{"formula": "N_O substitutional defect near the Al2O3/Al0.25Ga0.75N(0001) interface", "case": "1.0 Å into amorphous Al2O3 from interface 1, Ga face (0001) of Al0.25Ga0.75N against Al2O3, site bonded to 2 Al + 1 Ga", "xc": "HSE06", "remark": "one site in one model; a metastable level; includes a wider rearrangement of the stack; not converged with the cell's size; this method missed its lab check", "(+2/+1) charge transition level above the VBM of Al0.25Ga0.75N [eV]": 1.50, "trap depth below the Al0.25Ga0.75N conduction band edge, +2/+1 transition [eV]": 2.21, "Fermi level above the amorphous Al2O3 VBM at which charge states +2 and +1 have equal formation energy [eV]": 1.81, "Ec − E(+2/+1), amorphous Al2O3 [eV]": 3.62}